Calculated properties

DFT (PBEsol) predicts that Sn2SSe (space group R-3m) (on the lattice of Pb2SSe) has an elastic constant C44 of 37.83 GPa, a Poisson's ratio (Hill average) of 0.223, a longitudinal speed of sound in a polycrystal of 3.823 km/s, a transverse speed of sound in a polycrystal of 2.283 km/s and an elastic Debye temperature of 250.7 K.